Calculated properties

Formula  Space group  Functional  Result
Bi₂Cs₃Sc  Ibam, No. 72  r2SCAN+rVV10  Cs 5p orbital occupancy per atom 6.0; Cs 5p-band center vs. VBM (occupied states) -9.95 eV; Sc 3d orbital occupancy per atom 1.6; Sc 3d-band center vs. VBM (occupied states) -1.04 eV; Bi 6s orbital occupancy per atom 1.8; Bi 6s-band center vs. VBM (occupied states) -9.73 eV
Sn4As3P  P4/mmm  r²SCAN  Sn 5s orbital occupancy per atom 1.6; E_F-referenced center of mass of the occupied Sn 5s partial DOS -6.84 eV; Sn 5p orbital occupancy per atom 2.1; As 4s orbital occupancy per atom 1.7; E_F-referenced center of mass of the occupied As 4s partial DOS -10.87 eV; As 4p orbital occupancy per atom 3.6
Cm(OH)3  P63/m  r²SCAN  per-atom curium 6d orbital population (occupied states) 1.1; center of gravity of occupied Cm 6d states relative to the valence band edge E_v -3.49 eV; per-atom curium 5f orbital population (occupied states) 7.1; center of gravity of occupied Cm 5f states relative to the valence band edge E_v -0.49 eV; O 2p orbital occupancy per atom 4.9; O 2p-band center vs. VBM (occupied states) -3.15 eV
MnPd2As  Fm-3m  r²SCAN  As 4p orbital occupancy per atom 3.7; E_F-referenced center of mass of the occupied As 4p partial DOS -4.44 eV
B₆Hf₂Y  P6/mmm, No. 191  r²SCAN  Y 4d orbital occupancy per atom 2.2; E_F-referenced center of mass of the occupied Y 4d partial DOS -3.42 eV; Hf 5d orbital occupancy per atom 2.9; E_F-referenced center of mass of the occupied Hf 5d partial DOS -3.18 eV; B 2p orbital occupancy per atom 2.5; E_F-referenced center of mass of the occupied B 2p partial DOS -4.01 eV
BaF₇Sb  P-1, No. 2  r²SCAN  F 2p orbital occupancy per atom 5.6; F 2p-band center vs. VBM (occupied states) -2.92 eV
LiMgPaS4  Imma  r²SCAN  Pa 6d orbital occupancy per atom 2.7; Pa 5f orbital occupancy per atom 1.7; Pa 5f-band center vs. VBM (occupied states) -0.95 eV; S 3p orbital occupancy per atom 4.7; S 3p-band center vs. VBM (occupied states) -1.50 eV
Ir₅PdS₈  F-43m, No. 216  r²SCAN  Pd 4d orbital occupancy per atom 9.1; E_F-referenced center of mass of the occupied Pd 4d partial DOS -2.78 eV; Ir 5d orbital occupancy per atom 7.6; E_F-referenced center of mass of the occupied Ir 5d partial DOS -3.18 eV; S 3p orbital occupancy per atom 4.3; E_F-referenced center of mass of the occupied S 3p partial DOS -5.05 eV
Ga₈In₂Zn  P4/mmm, No. 123  r²SCAN  Zn 3d orbital occupancy per atom 9.9; E_F-referenced center of mass of the occupied Zn 3d partial DOS -7.99 eV; In 5s orbital occupancy per atom 1.2; E_F-referenced center of mass of the occupied In 5s partial DOS -4.54 eV; In 5p orbital occupancy per atom 1.6; E_F-referenced center of mass of the occupied In 5p partial DOS -3.86 eV
BiO₈PaSi₂  I-4m2, No. 119  r²SCAN  Bi 6s orbital occupancy per atom 1.9; Bi 6s-band center vs. VBM (occupied states) -7.39 eV; Bi 6p orbital occupancy per atom 1.1; Bi 6p-band center vs. VBM (occupied states) -4.75 eV; Pa 6d orbital occupancy per atom 1.5; Pa 6d-band center vs. VBM (occupied states) -4.35 eV
Cu₄NiZn₄  I4/mmm, No. 139  r²SCAN  Ni 3d orbital occupancy per atom 9.1; E_F-referenced center of mass of the occupied Ni 3d partial DOS -1.60 eV; Cu 3d orbital occupancy per atom 9.8; E_F-referenced center of mass of the occupied Cu 3d partial DOS -3.32 eV; Zn 3d orbital occupancy per atom 10; E_F-referenced center of mass of the occupied Zn 3d partial DOS -7.79 eV
AsPrSe  P4/nmm, No. 129  r²SCAN  Pr 5d orbital occupancy per atom 2.0; As 4s orbital occupancy per atom 1.7; E_F-referenced center of mass of the occupied As 4s partial DOS -10.19 eV; As 4p orbital occupancy per atom 3.4; E_F-referenced center of mass of the occupied As 4p partial DOS -2.34 eV; Se 4p orbital occupancy per atom 4.6